{"compound": "cubic CeO2(111) grown on hexagonal BN(0001)", "method": "r2SCAN+rVV10 with HSE06 band edges", "valence band lineup (CeO2 measured from BN) [eV]": -1.34, "conduction band lineup (CeO2 measured from BN) [eV]": -3.38}
{"compound": "cubic NaCl(100) grown on tetragonal AcOBr(001)", "method": "r2SCAN+rVV10 with HSE06 band edges", "valence band lineup (NaCl measured from AcOBr) [eV]": -0.369, "conduction band lineup (NaCl measured from AcOBr) [eV]": 1.13}
{"compound": "Fm-3m PbS(100) on P-3m1 Hf2N2S(0001)", "method": "r2SCAN+rVV10 with HSE06 band edges", "valence band lineup (PbS measured from Hf2N2S) [eV]": 0.562, "conduction band lineup (PbS measured from Hf2N2S) [eV]": -0.745}
{"compound": "cubic CsF(110) grown on orthorhombic K2S3(100)", "method": "r2SCAN+rVV10 with HSE06 band edges", "valence band lineup (CsF measured from K2S3) [eV]": -2.66, "conduction band lineup (CsF measured from K2S3) [eV]": 2.32}
{"compound": "cubic InP(110) grown on monoclinic BiScO3(010)", "method": "r2SCAN+rVV10 with HSE06 band edges", "valence band lineup (InP measured from BiScO3) [eV]": 1.56, "conduction band lineup (InP measured from BiScO3) [eV]": -0.640}
{"compound": "monoclinic Al2O3(100) grown on tetragonal GeO2(100)", "method": "r2SCAN+rVV10 with HSE06 band edges", "valence band lineup (Al2O3 measured from GeO2) [eV]": 0.597, "conduction band lineup (Al2O3 measured from GeO2) [eV]": 3.49}
{"compound": "Cmcm CaSO4(100) on Fm-3m ZrO2(111)", "method": "r2SCAN+rVV10 with HSE06 band edges", "valence band lineup (CaSO4 measured from ZrO2) [eV]": -0.682, "conduction band lineup (CaSO4 measured from ZrO2) [eV]": 2.54}
{"compound": "cubic InP(110) grown on cubic Li2Se(110)", "method": "r2SCAN+rVV10 with HSE06 band edges", "valence band lineup (InP measured from Li2Se) [eV]": 1.06, "conduction band lineup (InP measured from Li2Se) [eV]": -1.23}
{"compound": "trigonal GeO2(10-11) grown on cubic BaS(100)", "method": "r2SCAN+rVV10 with HSE06 band edges", "valence band lineup (GeO2 measured from BaS) [eV]": -2.14, "conduction band lineup (GeO2 measured from BaS) [eV]": 0.224}
{"compound": "tetragonal MgF2(100) grown on cubic CaO(100)", "method": "r2SCAN+rVV10 with HSE06 band edges", "valence band lineup (MgF2 measured from CaO) [eV]": -5.81, "conduction band lineup (MgF2 measured from CaO) [eV]": -1.49}
{"compound": "hexagonal CdS(10-10) grown on monoclinic CuNbO3(110)", "method": "r2SCAN+rVV10 with HSE06 band edges", "valence band lineup (CdS measured from CuNbO3) [eV]": -0.0903, "conduction band lineup (CdS measured from CuNbO3) [eV]": -0.140}
{"compound": "P2/c MgWO4(010) on P-3c1 Mg4Ta2O9(0001)", "method": "r2SCAN+rVV10 with HSE06 band edges", "valence band lineup (MgWO4 measured from Mg4Ta2O9) [eV]": -0.490, "conduction band lineup (MgWO4 measured from Mg4Ta2O9) [eV]": -1.56}
{"compound": "cubic NaCl(100) grown on orthorhombic Ca2SnO4(010), fit 2", "method": "r2SCAN+rVV10 with HSE06 band edges", "valence band lineup (NaCl measured from Ca2SnO4) [eV]": -0.877, "conduction band lineup (NaCl measured from Ca2SnO4) [eV]": 1.33}
{"compound": "P63mc GaN(11-20) on I4/mcm Ba3SiO5(110)", "method": "r2SCAN+rVV10 with HSE06 band edges", "valence band lineup (GaN measured from Ba3SiO5) [eV]": 0.622, "conduction band lineup (GaN measured from Ba3SiO5) [eV]": -1.12}
{"compound": "trigonal CaI2(0001) grown on rhombohedral InSe(0001)", "method": "r2SCAN+rVV10 with HSE06 band edges", "valence band lineup (CaI2 measured from InSe) [eV]": -1.35, "conduction band lineup (CaI2 measured from InSe) [eV]": 1.80}
{"compound": "hexagonal MoS2(0001) grown on rhombohedral Ba3As2O8(0001)", "method": "r2SCAN+rVV10 with HSE06 band edges", "valence band lineup (MoS2 measured from Ba3As2O8) [eV]": 0.279, "conduction band lineup (MoS2 measured from Ba3As2O8) [eV]": -4.54}